Computed values

C4MnNS5 in C2/c, at 1 GPa; rVV10; maximum distance from Mn to its first-shell neighbors: 1.843 Å; relative volume change: -7.815 %
Ru₇Ta in Fm3̄m, #225; GFN1-xTB (tight binding); shear modulus (VRH average): 161.3 GPa; E_VRH: 396.4 GPa; elastic constant C11: 385.5 GPa; elastic constant C12: 172.6 GPa; elastic constant C44: 213.2 GPa; νH: 0.229
C₆H₈O₄ in P1, #1; DFT (LDA) (remark: doubtful); me*: 2.66 m0
RuFeMn₈Ti₁₀ in I4/mmm, #139; DFT (r2SCAN) (remark: doubtful); density of states within about 0.4 eV of the Fermi energy: 0.813 states/eV per atom; spin polarization near EF: -63.35 %; maximum local spin moment: 2.156 μB
Gd₂CN₂O₂ in P3̄m1, #164; DFT (r2SCAN) (remark: doubtful); me*: 3.39 m0
CuNb₆AsP in P6̄, #174; DFT (LDA); theoretical VBM–CBM gap: 0.00 eV
KAg2MnO3 in Pnma; DFT (r2SCAN); net magnetization: 0.57 μ_B/atom
Ga4C2SSe in I-4; PET-OMat-S+D3(BJ) (machine-learned potential); lowest zone-center optical phonon frequency (negative if imaginary): 103.4 cm⁻¹